First-principles data

Ti₂CoNiSi₂ in Pmc2₁, no. 26 by MACE-MPA-0 (machine-learned potential) → lowest zone-center optical phonon frequency (negative if imaginary) 122.7 cm^-1
Cs₂FeF₆ in P3̄m1, no. 164 by GGA-PBEsol → lowest zone-center optical phonon frequency (negative if imaginary) -211.8 cm^-1
La2AsSb in P63/mmc by MACE-MPA-0 (machine-learned potential) → lowest zone-center optical phonon frequency (negative if imaginary) 47.57 cm^-1
Pt₃Cu₄Al in R3m, no. 160 by PET-OMAD-S (machine-learned potential) → lowest zone-center optical phonon frequency (negative if imaginary) 31.72 cm^-1
RhPd₄Ni₄ in I4/mmm, no. 139 by r²SCAN → lowest zone-center optical phonon frequency (negative if imaginary) 94.69 cm^-1
Fe4CoGa2 in R-3m by GGA-PBEsol → lowest zone-center optical phonon frequency (negative if imaginary) 144.6 cm^-1
Hg₂ZnO₃ in Cmc2₁, no. 36 by GGA-PBEsol → lowest zone-center optical phonon frequency (negative if imaginary) 31.91 cm^-1
Ti₄TaFe₅ in P4/mmm, no. 123 by SevenNet-0 (machine-learned potential) → lowest zone-center optical phonon frequency (negative if imaginary) 18.48 cm^-1
Ni₂AgAl₃ in P3m1, no. 156 by GGA-PBEsol → lowest zone-center optical phonon frequency (negative if imaginary) 57.22 cm^-1
Mn2Fe4Ni in R-3m by MEAM (force field) → lowest zone-center optical phonon frequency (negative if imaginary) 45.85 cm^-1
Mn₂Fe₃Al₃ in Immm, no. 71 by r²SCAN → lowest zone-center optical phonon frequency (negative if imaginary) 142.2 cm^-1
KLi₂Sb in Pmmn, no. 59 by GGA-PBEsol → lowest zone-center optical phonon frequency (negative if imaginary) 75.07 cm^-1